Computed values

| Crystal | Symmetry | Case | Functional | Remark | Result | experimental value |
|---|---|---|---|---|---|---|
| C9H11Cd2NO13 | P-1 | (100) surface, ending in H (out of H2O2) over half a plane of H, HO2 (out of H2O2) and 2 O, from the bulk band edges | HSE06 | - | CBM depth below vacuum 3.19 eV | - |
| LaS2 | #62 | electron self-trapping | r2SCAN | no self-trapped carrier was found | energy gain upon self-trapping 0.00 eV | - |
| Pd2La2O5 | #84 | Pd_La, under the most favorable growth conditions for the defect | r2SCAN with HSE06 band edges | further charges may be stable | E_form (E_F at midgap) 0.64 eV | - |
| Be2ZnSe3 | #9 | H_i | HSE06 | - | (+1/−1) charge transition level above the VBM 1.61 eV; (+1/−1) charge transition level below the CBM 1.93 eV | - |
| strontianite (SrCO3) | - | F_O, Wyckoff position 4c at (0.1, 0.25, 0.59) | r2SCAN with HSE06 band edges | further charges may be stable | unpaired-spin count for q = +1 0.00; unpaired-spin count for q = 0 1; unpaired-spin count for q = -1 0.00 | - |
| BiSb3Se6 | #11 | V_Se, 2e site at (0.59, 0.25, 0.91), most favorable growth conditions for the defect | r2SCAN+rVV10 with HSE06 band edges | further charges may be stable | E_form (E_F at midgap) 0.84 eV | - |
| Sr7GeN6 | #60 | Ge_i | r2SCAN with HSE06 band edges | - | (+4/+2) charge transition level above the VBM 0.49 eV; (+4/+2) charge transition level below the CBM 1.66 eV; (+2/+1) charge transition level above the VBM 1.32 eV; (+2/+1) charge transition level below the CBM 0.84 eV; (−1/−2) charge transition level above the VBM 2.08 eV; (−1/−2) charge transition level below the CBM 0.08 eV | - |
| ottemannite Sn2S3 | #62 | (101) surface plane, top layer Sn, then half a layer of S and 2 S, from the bulk band edges | HSE06 | - | CBM depth below vacuum 3.80 eV | Sn2S3 (Pnma): electron affinity = 3.56 eV (single crystal, 300 K, XPS and IPES) |